According to r²SCAN, Ge on Si's site next to interstitial H in α-quartz SiO2 (space group P3221) (charge -1, C1 symmetry, atom: the defect's H, with 1 O as neighbours) (remark: the structure may be metastable in r2SCAN) has a H···A distance (A = nearest acceptor faced by O–H, here O) of 1.63 Å, an O···O distance to the nearest acceptor that the O–H bond points toward of 2.61 Å and an O-H···O angle to the nearest acceptor that the O-H bond points toward of 174 deg.
At the RPBE at r2SCAN's lattice level, N on O's site next to interstitial H in monoclinic HfO2 (space group P21/c) (charge 0, at a 3-fold site of O, C1 symmetry) shows a H...O separation between the hydrogen of the defect and the closest acceptor it points towards of 2.146 Å and a length of the defect's N-H bond of 1.028 Å.
At the r²SCAN level, a H interstitial defect next to an Al substitutional on In in bixbyite In2O3 (charge +1, C1 symmetry, atom: the defect's H, with 1 O as neighbours) shows a H···A distance (A = nearest acceptor faced by O–H, here O) of 1.87 Å, an O···O distance to the nearest acceptor that the O–H bond points toward of 2.67 Å and an O-H···O angle to the nearest acceptor that the O-H bond points toward of 137 deg.
At the r²SCAN level, an O interstitial next to a H interstitial defect in α-Al2O3 (space group R-3c, No. 167) (charge -1, C1 symmetry, atom: the defect's H, with 1 O as neighbours) shows a H···A distance (A = nearest acceptor faced by O–H, here O) of 1.39 Å, an O···O distance to the nearest acceptor that the O–H bond points toward of 2.32 Å and an O-H···O angle to the nearest acceptor that the O-H bond points toward of 153 deg.
According to r²SCAN, an O interstitial next to a H interstitial defect in beta-Ga2O3 (charge +1, at a 3-fold site of O, C1 symmetry, atom: the defect's H, with 1 O as neighbours) has a H···A distance (A = nearest acceptor faced by O–H, here O) of 1.49 Å, an O···O distance to the nearest acceptor that the O–H bond points toward of 2.4 Å and an O-H···O angle to the nearest acceptor that the O-H bond points toward of 146 deg.